## GaPO4 with the CAN topology at 290 K and 8 bar, CF4, no co-adsorbates
VASP (PBE-TS) results
heat of adsorption (−ΔH_ads): 42.7 kJ mol⁻¹
barrier for diffusion through the framework: 0.218 RT

## SiO2 with the STF topology at 336 K and 8 bar, single-component Xe
Our DFT code (PBE-D4) results
heat of adsorption (−ΔH_ads): 33.2 kJ mol⁻¹
barrier for diffusion through the framework: 1.64 RT
log₁₀ of Henry's constant KH in mmol/(g·bar): 1.73

## CAN-type AlPO4 at 350 K and 2.5 bar, SF6 alone
VASP (PBE-D3) results
heat of adsorption (−ΔH_ads): 48.0 kJ mol⁻¹
barrier for diffusion through the framework: 1.13 RT